Task: estimate the r2SCAN+rVV10 result for the band of the symmetric As-H stretch of AsH2 bonded to Si (one mode per cell) at the reacting site after the step AsH3(g) → AsH2* + H* (at an adatom and the nearest rest atom (bare Si and bare Si)) on clean Si(111)-2×2 with adatoms (1.5 nm² cell) (remark: not checked against measurements; the product may have lower forms).
Answer: infrared intensity (per cell, field normal to the surface) 2.1 km/mol

Task: estimate the rev-vdW-DF2 result for the band of the C-C stretch of CH3 bonded to C (one mode per cell) at the reacting site before the step Et* + H* → C2H6 (earlier: C2H6 dissociates at a bond to H) on pristine Ir(111) (computational cell 1.0 nm² in area) (remark: not checked against measurements).
Answer: infrared intensity (per cell, field normal to the surface) 2.0 km/mol

Task: estimate the PBEsol result for the band of the rock of NH2 bonded to Si (4 modes per cell) at the reacting site before the step N-H* + SiMe3(NMe2) → N-SiMe2(NMe2)* + CH4 on (0001) surface of β-Si3N4 bearing 6.0 NH2 and 6.0 NH per square nanometer (computational cell 1.5 nm² in area) (remark: not checked against measurements; rough, from few k-points).
Answer: infrared intensity (per cell, summed over both in-plane directions) 580 km/mol

Task: estimate the PBEsol result for the band of the O-H stretch of hydrogen-bonded OH bonded to Si (the higher in wavenumber of 2 such; one mode per cell) at the reacting site after the step Ge-O-H* + HfCl4 → Ge-O-HfCl3* + HCl (earlier: GeCl4 binds at O-H and loses Cl as HCl, then H2O replaces the grafted group's Cl with OH, releasing HCl (three times)) on OH-terminated α-cristobalite SiO2(101) with 4.9 single Si-OH groups per nm² (computational cell 1.6 nm² in area) (remark: not checked against measurements; the product may have lower forms; rough, from few k-points).
Answer: infrared intensity (per cell, summed over both in-plane directions) 510 km/mol

Task: estimate the r2SCAN+rVV10 result for the band of the symmetric Ge-B stretch of BH2 bonded to two Ge (one mode per cell) at the reacting site after the step B2H6(g) → BH3* + BH3(g) (at two bonded surface atoms (bare Ge and bare Ge)) on otherwise H-covered Ge(110) (1.4 nm² cell) (remark: not checked against measurements; the product may have lower forms).
Answer: infrared intensity (per cell, field normal to the surface) 0.4 km/mol

Q: What does r2SCAN+rVV10 give for the band of the O-H stretch of hydrogen-bonded OH bonded to Ga and In (one mode per cell) at the reacting site after the step O-MoO2Cl* + H2O → O-MoO2(OH)* + HCl (earlier: MoO2Cl2 binds at O-H and loses Cl as HCl) on amorphous InGaZnO4 with 6.9 OH per nm² (1.2 nm² cell) (remark: not checked against measurements; one small patch, and a learned potential made the glass; the product may have lower forms)?
A: The infrared intensity (per cell, field normal to the surface) is 35 km/mol.

Task: estimate the PBEsol result for the band of the rock of CH3 bonded to Si (mixed with the antisymmetric Si-C stretch of CH3 bonded to Si; the 2nd highest in wavenumber of 3 such; 2 modes per cell) at the reacting site after the step SiMe3Cl → SiMe3* + Cl* on clean monoclinic HfO2(-111) surface (computational cell 1.3 nm² in area) (remark: not checked against measurements; the product may have lower forms).
Answer: infrared intensity (per cell, field normal to the surface) 0.6 km/mol

Q: What does rev-vdW-DF2 give for the band of the S-H stretch of weakly hydrogen-bonded SH2 bonded to Zn (the higher in wavenumber of 2 such; one mode per cell) at the reacting site before the step S-H* + MoO2Cl2 → S-MoO2Cl* + HCl on one-third dissociated H2S monolayer on zinc-blende ZnS(110) (one molecule per surface Zn, fragments SH and H) (computational cell 1.2 nm² in area) (remark: not checked against measurements)?
A: The infrared intensity (per cell, field normal to the surface) is 22 km/mol.

Q: What does PBEsol give for the band of the bend of OH bonded to two Al (the 2nd highest in wavenumber of 3 such; one mode per cell) at the reacting site after the step O-H* + O-Hf(OH)3* → (O)2Hf(OH)2* + H2O (earlier: HfCl4 binds at O-H and loses Cl as HCl, then H2O replaces the grafted group's Cl with OH, releasing HCl (three times)) on hydroxylated α-Al2O3(0001) (15.3 bridging OH/nm²) (computational cell 1.4 nm² in area) (remark: not checked against measurements; the product may have lower forms; rough, from few k-points)?
A: The infrared intensity (per cell, summed over both in-plane directions) is 370 km/mol.

Task: estimate the rev-vdW-DF2 result for the band of the Ga-O stretch of O bonded to Ga and Mo (mixed with the skeletal bend at Mo bonded to Cl and three O; one mode per cell) at the reacting site after the step O-H* + MoO2Cl2 → O-MoO2Cl* + HCl on GaAs(110) passivated with one OH group on every outermost Ga and one H atom on every outermost As (computational cell 1.4 nm² in area) (remark: not checked against measurements; the product may have lower forms).
Answer: infrared intensity (per cell, field normal to the surface) 1.3 km/mol

Task: estimate the r2SCAN+rVV10 result for the band of the antisymmetric stretch of H bonded to Mo and Si (mixed with the symmetric stretch of H bonded to Mo and Si; the higher in wavenumber of 2 such; one mode per cell) at the reacting site before the step SiH2Cl* → SiH2* + Cl* (earlier: SiH2Cl2 dissociates at its bond to Cl) on bare Mo(110) (1.1 nm² cell) (remark: not checked against measurements).
Answer: infrared intensity (per cell, field normal to the surface) 3.9 km/mol

Q: What does r2SCAN+rVV10 give for the band of the antisymmetric deformation of CH3 bonded to Si (2 modes per cell) at the reacting site after the step SiH3CH3(g) → SiH2CH3* + H* (at the two atoms of one dimer (bare Si and bare Si)) on clean Si0.5Ge0.5(001)(2×1) (computational cell 2.5 nm² in area) (remark: not checked against measurements; the product may have lower forms)?
A: The infrared intensity (per cell, field normal to the surface) is 3.4 km/mol.

Q: What does r2SCAN+rVV10 give for the band of the bend of CH bonded to two C and W (mixed with the bend of CH bonded to two C and three W; C-C stretch of CH bonded to two C and W; the higher in wavenumber of 2 such; one mode per cell) at the reacting site after the step RuCp2 → Ru(C5H5)* + C5H5* on pristine W(110) (computational cell 1.1 nm² in area) (remark: not checked against measurements; the product may have lower forms)?
A: The infrared intensity (per cell, field normal to the surface) is 0.2 km/mol.

Task: estimate the r2SCAN+rVV10 result for the band of the O-H stretch of hydrogen-bonded OH bonded to Si (the 2nd highest in wavenumber of 3 such; one mode per cell) at the reacting site after the step O-H* + Hf(NMe2)4 → O-Hf(NMe2)3* + HNMe2 on (0001) face of 4H-SiC with each surface silicon capped by a single OH group (computational cell 1.0 nm² in area) (remark: not checked against measurements; an idealized termination; the product may have lower forms).
Answer: infrared intensity (per cell, field normal to the surface) 170 km/mol

Task: estimate the PBEsol result for the band of the Ru-O stretch of O bonded to Hf and three Ru (3 modes per cell) at the reacting site after the step Hf(NMe2)4 → Hf(NMe2)3* + NMe2* on Ru(0001) covered by a quarter monolayer of hcp-hollow O in a (2×2) structure (computational cell 1.0 nm² in area) (remark: not checked against measurements; the product may have lower forms).
Answer: infrared intensity (per cell, field normal to the surface) 7.8 km/mol